Formula, Space group, System, Method, Remark, Net spin on all the H atoms [electrons], Net spin on all the Hf atoms [electrons], Net spin on all the La atoms [electrons], Net spin on all the O atoms [electrons], Net spin on all the Si atoms [electrons]
HfSiO4, I41/amd, "La on Hf's site next to interstitial H, charge -1, spin 1/2, about C1 symmetry", PBEsol on HSE06 geometries, this charge is never the stable one, 0.54, 0.03, 0.00, 0.42, 0.01